First-principles data

* disilicon dinitride oxide (Cmc2₁), F dopant on an O site complexed with a vacancy on the Si sublattice, charge -2, spin 1/2, about C1 symmetry, nucleus: Si with 3 N at 1.63 to 1.79 Å and 1 O at 1.66 Å, 4.46 Å from the atom with the most spin: HSE06 (remark: the isotropic part lacks core polarization) ²⁹Si isotropic hyperfine coupling constant -7.91 MHz, anisotropic part b of the silicon-29 hyperfine interaction (where A∥ = a + 2b) -1.15 MHz
* 4H-silicon carbide (P6₃mc), Ti dopant on a Si site, 4H polytype, charge -1, spin 1/2, on the quasi-cubic site of Si, about C1 symmetry, nucleus: Si with 4 C at 1.83 to 1.90 Å, 3.13 Å from the atom with the most spin: HSE06 (remark: not fully relaxed; sensitive to the k-mesh; rough, as it's sensitive to the k-mesh; the isotropic part lacks core polarization) ²⁹Si isotropic hyperfine coupling constant -32.2 MHz, anisotropic part b of the silicon-29 hyperfine interaction (where A∥ = a + 2b) -1.34 MHz
* diamond cubic Si (Fd-3m), Au on Si's site next to N on Si's site, charge +1, spin 1/2, about C1 symmetry, nucleus: Si with 3 Si at 2.33 to 2.36 Å and 1 Au at 2.42 Å, with the most spin: PBEsol on HSE06 geometries (remark: the isotropic part lacks core polarization) ²⁹Si isotropic hyperfine coupling constant -46.3 MHz, anisotropic part b of the silicon-29 hyperfine interaction (where A∥ = a + 2b) -18.9 MHz
* alpha-quartz silica (P3₂21), B dopant on a Si site complexed with a Ge dopant on a Si site, charge 0, spin 1/2, about C1 symmetry, nucleus: Si with 4 O at 1.61 Å, 4.26 Å from the atom with the most spin: DD-PBE0 on HSE06 geometries (remark: the isotropic part lacks core polarization) ²⁹Si isotropic hyperfine coupling constant -0.21 MHz, anisotropic part b of the silicon-29 hyperfine interaction (where A∥ = a + 2b) -0.26 MHz
* β-silicon nitride, Fe at an interstitial site, charge +2, spin 2, about Ci symmetry, nucleus: Si with 4 N at 1.70 to 1.77 Å, 2.83 Å from the atom with the most spin, mean of 2 alike, the higher in isotropic coupling's size of 2 such: PBEsol on HSE06 geometries (remark: the isotropic part lacks core polarization) ²⁹Si isotropic hyperfine coupling constant -0.06 MHz, anisotropic part b of the silicon-29 hyperfine interaction (where A∥ = a + 2b) -0.59 MHz